formula  symmetry  case  functional  remark  result
dimolybdenum carbide  Pbcn  beryllium atom occupying a molybdenum lattice site ($\mathrm{Be_{Mo}}$), rich limits set by the pure elements or spontaneous vacancies, ignoring other compounds  RPBE on r2SCAN geometries  not checked against measurements  Be impurity formation energy in the Mo-rich limit, referenced to bulk Be 1.24 eV; Be impurity formation energy in the C-rich limit, referenced to bulk Be 0.97 eV
hafnium diboride  P6/mmm  rhodium atom occupying a boron lattice site ($\mathrm{Rh_{B}}$)  optB86b-vdW on r2SCAN geometries  not checked against measurements; may not be converged with the cell's size  solution energy of Rh relative to bulk Rh and bulk B 4.45 eV